Simulation summary

According to ωB97M-V/SMD//B3LYP-D4 with no outer waters, the water-solvated [Sr(C₂H₄NO₂)(OH)(H₂O)₆] complex (distorted dodecahedral, singlet, ligand bound by 1 carboxyl O; ligand, in any protonation state: glycinate) has a Sr–O(carboxyl) Wiberg bond index of 0.05, a Wiberg index W_Sr–OH of 0.05, a WBI_min(Sr–OH2) of 0.04 and a greatest Sr–Ow Wiberg index among the water ligands of 0.06.